Simulation summary

Compound  Case  Functional  Remark  Result
amorphous SiO2 sandwiched between TiN(001) electrodes with 1.7 additional O atoms/nm²  Si atom (bonded to 2 O at 1.66 to 1.76 Å, 1 N at 1.93 Å and 1 Ti at 2.56 Å; 2.9 Å from the defect's centre; 2.0 Å into the amorphous SiO2 from the electrode's outer plane) at H on O's site (2.0 Å into the amorphous SiO2 from the electrode's outer plane) in a stack  r²SCAN ΔSCF  atoms' shifts narrowly missed their lab check; one small model of the interface; the oxide's binding energies are probably too high  Si 2p XPS peak position in binding energy (EF = 0, calibrated to one measured peak) 101.58 eV
amorphous InGaZn4O7 with an amorphous HfO2 overlayer  added Si atom (bonded to 4 O at 1.61 to 1.70 Å; 2.3 Å into the amorphous InGaZn4O7 from the interface) at Si on Zn's site with added H (charge +3; 3.7 Å into the amorphous InGaZn4O7 from the interface) in a stack  PBEsol ΔSCF on HSE06 geometries  atoms' shifts narrowly missed their lab check; one small model of the interface; includes a wider rearrangement of the stack  Si 2p BE vs. amorphous InGaZn4O7 VBM (calibrated to one measured line) 101.32 eV